First-principles data

gallium(III) arsenide (GaAs), gallium–arsenic divacancy (V_Ga–V_As), charge +1, spin 1/2, about Cs symmetry, nucleus: As with 4 Ga at 2.45 to 2.47 Å, 4.08 Å from the atom with the most spin, mean of 2 alike / HSE06 (remark: sensitive to the k-mesh; the isotropic part lacks core polarization; in a test radical the isotropic part was over 25% off the all-electron value) / ⁷⁵As hyperfine principal component A_1 (ordered by increasing magnitude) -3.61 MHz / intermediate-magnitude principal value of the ⁷⁵As hyperfine tensor -4.60 MHz / arsenic-75 hyperfine tensor eigenvalue with the largest absolute value 52.3 MHz
reaction N2* → 2 N* on Si-terminated hexagonal MoSi2(10-11) / optB88-vdW//rev-vdW-DF2 (remark: the same calculation in rev-vdW-DF2 missed its lab check) / E_TS relative to the gas-phase reactant 0.51 eV
the gas-phase dissociative ionization e⁻ + YI2 → YI + I⁺ + 2 e⁻ / PBE0-D3(BJ)//ωB97X-D3(BJ) (remark: not checked against measurements; includes a large, rough spin-orbit shift) / 0 K thermochemical threshold energy 14.15 eV
amorphous In-Ga oxide (In:Ga = 1:1), In atom (bonded to 5 O; 2.95 Å from the defect) at interstitial H (charge -1; as H on metal; nearest metals Ga at 1.6 Å, In at 1.9 Å, Ga at 2.7 Å, In at 2.9 Å and Ga at 3.0 Å) / HSE06 on r2SCAN geometries (remark: such values missed their lab check, which had only other elements; a learned potential made the glass; usually not the lowest form at this charge) / C_Q(¹¹⁵In) -184 MHz